First-principles data

* one Ru atom on free-standing monolayer 1H-WS2 with two neighbouring empty S columns: rev-vdW-DF2 on r2SCAN+rVV10 geometries (remark: the same calculation in r2SCAN+rVV10 missed its lab check) depth of the deepest binding site below the free-atom energy (positive if bound) 5.15 eV, energy of the transition state for crossing the sheet, with the free atom as zero -3.47 eV, energy of the lowest-energy site referenced to the adatom on the pristine sheet -2.28 eV, energy at the through-sheet saddle point with respect to an adatom on the defect-free sheet -0.60 eV
* one Mo atom on free-standing monolayer 1H-NbS2 with two S vacancies, one in each face and as close as they can be: r2SCAN+rVV10 on rev-vdW-DF2 geometries (remark: this method missed its lab check; noisy, as this method makes the sheet falsely magnetic) depth of the deepest binding site below the free-atom energy (positive if bound) 5.00 eV, energy of the transition state for crossing the sheet, with the free atom as zero -2.68 eV, energy of the lowest-energy site referenced to the adatom on the pristine sheet -0.82 eV, energy at the through-sheet saddle point with respect to an adatom on the defect-free sheet 1.49 eV
* Al (Fm-3m), pair of H atoms occupying interstitial sites, 108-site supercell: r2SCAN (remark: not checked against measurements) binding energy Eb in the most energetically favorable arrangement identified (positive values indicate attraction) 0.091 eV
* single K atom on freestanding 1H-phase MoTe2 monolayer with two Te vacancies on opposite faces at nearest sites: HSE06+rVV10 on r2SCAN+rVV10 geometries (remark: the same calculation in r2SCAN+rVV10 missed its lab check) depth of the deepest binding site below the free-atom energy (positive if bound) 2.62 eV, energy of the lowest-energy site referenced to the adatom on the pristine sheet -1.06 eV
* Cu (Fm-3m), W-F complex formed by replacing two Cu atoms with one W and one F, 108-site supercell: PBEsol on rescaled r2SCAN geometries (remark: the same calculation in r2SCAN missed its lab check on indium's pairs in Cu and Ag) binding energy Eb in the most energetically favorable arrangement identified (positive values indicate attraction) 0.202 eV
* single Al atom on freestanding 1H-phase MoSe2 monolayer with both Se atoms removed from each of two neighbouring columns: RPBE on r2SCAN+rVV10 geometries (remark: the same calculation in r2SCAN+rVV10 missed its lab check) depth of the deepest binding site below the free-atom energy (positive if bound) 3.06 eV, energy of the transition state for crossing the sheet, with the free atom as zero -2.86 eV, energy of the lowest-energy site referenced to the adatom on the pristine sheet -2.28 eV, energy at the through-sheet saddle point with respect to an adatom on the defect-free sheet -2.08 eV
* one Mn atom on free-standing monolayer 1H-WSe2 with two neighbouring Se vacancies in the upper face: HSE06+rVV10 on r2SCAN+rVV10 geometries (remark: the same calculation in r2SCAN+rVV10 missed its lab check) depth of the deepest binding site below the free-atom energy (positive if bound) 3.05 eV, energy of the transition state for crossing the sheet, with the free atom as zero 0.54 eV, energy of the lowest-energy site referenced to the adatom on the pristine sheet -2.78 eV, energy at the through-sheet saddle point with respect to an adatom on the defect-free sheet 0.81 eV
* one Ni adatom on freestanding perfect h-BN monolayer with the in-plane lattice expanded by 2% biaxially: RPBE on r2SCAN+rVV10 geometries (remark: the same calculation in r2SCAN+rVV10 missed its lab check) depth of the deepest binding site below the free-atom energy (positive if bound) 0.56 eV, energy of the transition state for crossing the sheet, with the free atom as zero 4.57 eV
* one Co atom on free-standing monolayer 1H-WSe2 with O in place of one Se of the upper face: RPBE on r2SCAN+rVV10 geometries (remark: the same calculation in r2SCAN+rVV10 missed its lab check) depth of the deepest binding site below the free-atom energy (positive if bound) 1.19 eV, energy of the transition state for crossing the sheet, with the free atom as zero 0.56 eV, energy of the lowest-energy site referenced to the adatom on the pristine sheet 0.11 eV, energy at the through-sheet saddle point with respect to an adatom on the defect-free sheet 1.86 eV
* Mo (Im-3m), interstitial H paired with interstitial N, 108-site supercell, 3.03 Å apart, sharing 1 host neighbour, H beside 4 Mo, N beside 6 Mo: PBEsol on rescaled r2SCAN geometries (remark: not checked against measurements; the interaction reaches far, so further shells and periodic images may matter) Eb (positive if bound) -0.090 eV
* Ir (Fm-3m), substitutional-interstitial Al-H pair (Al on the Ir site), 108-site supercell: PBEsol on rescaled r2SCAN geometries (remark: not checked against measurements) binding energy Eb in the most energetically favorable arrangement identified (positive values indicate attraction) 0.061 eV
* one Ni atom on free-standing graphene with a four-atom hole (one C and its three neighbours) whose 6 rim atoms each carry one H: r2SCAN+rVV10 (remark: this method missed its lab check) depth of the deepest binding site below the free-atom energy (positive if bound) 2.29 eV, energy of the transition state for crossing the sheet, with the free atom as zero -1.73 eV, most favourable site energy per Ni atom relative to bulk Ni 2.55 eV, saddle-point energy for Ni permeation through the sheet, relative to bulk Ni 3.12 eV, energy of the lowest-energy site referenced to the adatom on the pristine sheet -1.10 eV, energy at the through-sheet saddle point with respect to an adatom on the defect-free sheet -0.54 eV
* one Au adatom on free-standing graphene containing a V3 triple vacancy: rev-vdW-DF2 on r2SCAN+rVV10 geometries (remark: the same calculation in r2SCAN+rVV10 missed its lab check) depth of the deepest binding site below the free-atom energy (positive if bound) 4.31 eV, energy of the lowest-energy site referenced to the adatom on the pristine sheet -3.94 eV
* one V atom on free-standing monolayer 1H-MoS2 with O substituting both S atoms of one column: rev-vdW-DF2 on r2SCAN+rVV10 geometries (remark: the same calculation in r2SCAN+rVV10 missed its lab check; a lower state that displaces an atom of the sheet isn't counted) depth of the deepest binding site below the free-atom energy (positive if bound) 2.94 eV, energy of the lowest-energy site referenced to the adatom on the pristine sheet -0.28 eV
* one Co atom on free-standing graphene with a six-atom hole (one ring) whose 6 rim atoms each carry one H: RPBE on r2SCAN+rVV10 geometries (remark: the same calculation in r2SCAN+rVV10 missed its lab check) depth of the deepest binding site below the free-atom energy (positive if bound) 0.66 eV, energy of the transition state for crossing the sheet, with the free atom as zero 0.14 eV, energy of the lowest-energy site referenced to the adatom on the pristine sheet -0.52 eV, energy at the through-sheet saddle point with respect to an adatom on the defect-free sheet 0.28 eV
* single Mn adatom on suspended graphene with one C vacancy, biaxially stretched by 6%: r2SCAN+rVV10 (remark: this method missed its lab check) depth of the deepest binding site below the free-atom energy (positive if bound) 6.77 eV, energy of the transition state for crossing the sheet, with the free atom as zero -5.90 eV, most favourable site energy per Mn atom relative to bulk Mn -3.31 eV, saddle-point energy for Mn permeation through the sheet, relative to bulk Mn -2.45 eV, energy of the lowest-energy site referenced to the adatom on the pristine sheet -5.88 eV, energy at the through-sheet saddle point with respect to an adatom on the defect-free sheet -5.01 eV